First-principles data

With DFT (PBEsol), we obtain for CoCN$_{2}$ (space group P6$_{3}$/mmc) (-3% biaxial strain in the (0001) plane, other dimensions held) an average DOS within approximately ±0.2 eV of the Fermi level of 0.331 states/eV per atom, an energy difference ΔE with respect to the unstrained lattice of 17.18 meV/atom and a ⟨σ$_{∥}$⟩ (tension positive) of -11.47 GPa.
Calculations on TaMo3 (space group Fm-3m) with r2SCAN+SOC yield an average DOS within approximately ±0.2 eV of the Fermi level of 0.479 states/eV per atom and an average v$_{F}$ of 6.916 10⁵ m/s.
Calculations on Fe$_{2}$MnTi$_{3}$ (space group P4/mmm) (at 2 GPa) with SCAN yield an average DOS within approximately ±0.2 eV of the Fermi level of 0.478 states/eV per atom, a near-E$_{F}$ spin polarization of -54.46 % and a maximum local spin moment of 0.866 μB.
With r2SCAN meta-GGA, we obtain for Pd$_{2}$Mg$_{3}$Ca$_{2}$ (space group C2/m) an average DOS within approximately ±0.2 eV of the Fermi level of 0.480 states/eV per atom.
With AM05, we obtain for SnLa$_{3}$O (space group Pm-3m) an average DOS within approximately ±0.2 eV of the Fermi level of 0.863 states/eV per atom.
With OFR2, we obtain for Rb2CrCl4 (space group I4/mmm) an average DOS within approximately ±0.2 eV of the Fermi level of 0.128 states/eV per atom, a near-E$_{F}$ spin polarization of 100 % and a maximum local spin moment of 3.733 μB. When it is measured, the ordered moment is 3.8 μB (K2NiF4 type, for Cr, 4.3 K, neutron scattering).
With DFT-LDA, we obtain for MnV$_{2}$ (space group I4/mmm) an average DOS within approximately ±0.2 eV of the Fermi level of 0.469 states/eV per atom and an average v$_{F}$ of 5.475 10⁵ m/s.
With r2SCAN+SOC, we obtain for Al$_{2}$LuSi$_{2}$ (space group P-3m1) (+0.8% biaxial strain in the (0001) plane) an average DOS within approximately ±0.2 eV of the Fermi level of 0.274 states/eV per atom, an energy difference ΔE with respect to the unstrained lattice of 1.299 meV/atom and a ⟨σ$_{∥}$⟩ (tension positive) of 1.301 GPa.